Fe2ZrSi2 (#139) (ε_biax = -1.2% in the (001) plane) was studied in MACE-MPA-0 (machine-learned potential), where its E(ε) − E(0) equals 1.245 meV per atom and its average in-plane normal stress (+ tensile, − compressive) equals -1.194 GPa. ordered In0.2Ga0.8As (#119) (ε_biax = -3% in the (110) plane) was studied in GGA-PBEsol, where its a-axis length equals 4.058 angstrom, its c-axis length equals 27.93 angstrom, its density equals 5.557 g/cc, its average nearest-neighbor distance ⟨d_NN⟩ equals 2.449 angstrom, its min. In–1NN distance equals 2.572 angstrom and its longest In–neighbour distance in the first coordination sphere equals 2.572 angstrom. RhPt (P4/mmm) (+0.8% biaxial strain in the (110) plane) was studied in CHGNet 0.3.0 (machine-learned potential), where its atomic volume equals 15.0 Å³ per atom. Within GGA-PBEsol, Ga7BAs8 (#6) is found to have a lowest zone-center optical phonon frequency (negative if imaginary) of 54.29 cm^-1. Within PET-OMat-S (machine-learned potential), half-Heusler DyPtBi (remark: without LO-TO splitting) is found to have a highest optical phonon frequency at Γ of 125 cm^-1. Within GGA-PBE, Sr2PdO3 (#71) (+3.6% biaxial strain in (001), no Poisson relaxation) is found to have a lowest zone-center optical phonon frequency (negative if imaginary) of -78.08 cm^-1. A free-standing 2D crystal of ZrSeTe (isotropic in-plane strain of +1.5%) was studied in GGA-PBEsol, where its electron work function equals 4.94 eV. In the lab, unstrained GaS (P63/mmc) shows a band gap of 2.5 eV. GaS (#186) (shear strain of +2.25% between the [1-100] and [11-20] directions) was studied in HSE06@PBE, where its calculated VBM–CBM gap equals 2.14 eV.